Computed values

[transition-state theory on HSE06-D3(BJ)//r²SCAN+rVV10] amorphous SiO2 with 4.1 OH per nm², reaction O-H* + MoCl5 → O-MoCl4* + HCl at a full inhibitor layer of trimethoxy(propyl)silane (bound by Si(nPr)(OMe)3 + H* → SiC5H13O2* + CH4O; 2.8 per nm²), 1.45 nm² cell, gas at 10 Pa (remark: not checked against measurements; a higher saddle may lie on the way; one patch of a glass that a learned potential made; the slab has a lower form; with estimated vibrations): log10 of the rate constant from the adsorbed state in s⁻¹ at 400 °C = -10.9
[transition-state theory on ωB97M-V//r²SCAN+rVV10] β-Si3N4(0001) surface with OH and NH densities of 6.0 and 6.0 nm⁻², respectively, reaction N-H* + Hf(OiPr)4 → N-Hf(OiPr)3* + iPrOH (Hf(OiPr)4 = tetraisopropoxohafnium), 1.50 nm² cell, gas at 10 Pa (remark: r2SCAN+rVV10 missed its lab check on sticking probabilities; a lower path may exist; the slab has a lower form; with estimated vibrations): log10 of the rate constant from the adsorbed state in s⁻¹ at 250 °C = 1.2